DFT results

| Formula | System | Method | Remark | Result |
|---|---|---|---|---|
| a-In–Ga–Zn–O with cation ratio In:Ga:Zn = 3:2:1 | In atom (neighbours O at 2.05, 2.07, 2.14, 2.16 and 2.28 Å; nearest metal Ga at 2.85 Å; 2.43 Å from the defect) at an O vacancy (charge +2; the missing O was bonded to 4 In; nearest metals In at 2.4 Å, In at 2.4 Å, In at 2.6 Å, In at 2.7 Å and Ga at 3.3 Å) | r²SCAN ΔSCF | not checked against measurements; a learned potential made the glass; includes a lasting rearrangement of the glass; without the cell's charged background, about 0.2 eV higher per unit of positive charge | XPS chemical shift ΔEb of the In 3d level relative to its mean in the defect-free film 0.39 eV |
| amorphous In-Ga-Zn oxide (In:Ga:Zn = 3:1:1) | metal with a share of the trapped electrons at an O vacancy (charge 0) | r²SCAN ΔSCF | not checked against measurements; a learned potential made the glass; some sites may ionize in a larger cell; some sites aren't minima in HSE06; some sites include a lasting rearrangement of the glass | average In 3d chemical shift for indium bonded to 5 O (8 sites, relative to the mean indium binding energy in the defect-free film) -0.34 eV |
| amorphous InGaZnO4 capped with amorphous Al2O3 | In atom (bonded to 5 O at 2.06 to 2.22 Å; 3.3 Å from the defect's centre; 1.3 Å into the amorphous InGaZnO4 from the interface) at an O vacancy with added S (charge +2; 0.7 Å into the amorphous InGaZnO4 from the interface) in a stack | HSE06 ΔSCF | atoms' shifts narrowly missed their lab check; one small model of the interface; includes a wider rearrangement of the stack; atoms move off their sites | ΔBE(In 3d) vs. the interior mean of defect-free amorphous InGaZnO4 0.83 eV |